{"compound": "cyclic fragment cyclo[CH2CH2CH2CH2CH2CH2CHCH] adsorbed at the Al/Cu-terminated (001) facet of η2-CuAl, with b < c < a", "method": "rev-vdW-DF2", "ZPE change on adsorption [eV]": -0.04, "Bader charge on the adsorbate (net) [e]": -1.31, "adsorption-induced work function change at a coverage of one adsorbate per 1.23 nm² [eV]": -0.04, "highest unscaled harmonic adsorbate frequency ω_max [cm^-1]": 2961}
{"compound": "CH3NCH2 adsorbed on Al/Ru-terminated RuAl(110)", "method": "rev-vdW-DF2", "ZPE change on adsorption [eV]": -0.01, "Bader charge on the adsorbate (net) [e]": -0.76, "adsorption-induced work function change at a coverage of one adsorbate per 1.01 nm² [eV]": -0.61, "highest unscaled harmonic adsorbate frequency ω_max [cm^-1]": 2990}